[HSE06] O vacancy with added F near the interface of orthorhombic Hf0.5Zr0.5O2(100) on amorphous SiO2, 0.3 Å from interface 1, on the orthorhombic Hf₀.₅Zr₀.₅O₂ side (remark: one site in one model; not checked against measurements): binding energy (positive if bound) relative to interstitial F 5.9 Å into the amorphous SiO2 (Fermi level at the VBM of orthorhombic Hf0.5Zr0.5O2) = -0.07 eV, binding energy (positive if bound) relative to interstitial F 5.9 Å into the amorphous SiO2 (Fermi level at mid-gap of orthorhombic Hf0.5Zr0.5O2) = 2.99 eV, binding energy (positive if bound) relative to interstitial F 5.9 Å into the amorphous SiO2 (Fermi level at the CBM of orthorhombic Hf0.5Zr0.5O2) = -1.49 eV